1. an SnS-type monolayer of GeSe, at +2% biaxial strain, relaxed from a polar start: r2SCAN+rVV10 (remark: not checked against measurements) theoretical band-gap energy 1.88 eV